Calculated properties

ωB97X-D3(BJ) run on pre-reaction complex of the gas-phase ligand exchange NiCl2 + AlH(CH3)2 → NiHCl + Al(CH3)2Cl, 2S+1 = 3 finished: distance between the Al and Cl atoms that become bonded in the reaction = 2.29 Å, Mayer bond order (MBO) of the Al–Cl bond created during the reaction = 0.59
PBEsol on r²SCAN geometries run on Al3 Ru2 in I4/mmm, vacancy-mediated Au diffusion, starting from Au_Al + V_Al, lowest-energy pair with Au moved to the Ru site (remark: not checked against measurements; the host rearranges differently round the pair and the lone vacancy) finished: solute–vacancy binding energy (positive = attractive) = 0.41 eV
r²SCAN run on TiTaN2 in I41/amd, Zn on Ti's site, an ordered alloy (remark: not checked against measurements) finished: dissolution energy of Zn with elemental bulk Zn and Ti as reference states = 3.33 eV
PBEsol on r²SCAN geometries run on initially bare cubic TaN(100), then modified (added Cl: 2.6 per nm²), recoil ejection of Cl from the surface, topmost Cl, bonded to 1 surface Ta atom, initial velocity along the outward normal, 0.77 nm² supercell, T = 0 K (remark: not checked against measurements) finished: frozen-geometry removal energy E_rem of neutral Cl = 4.64 eV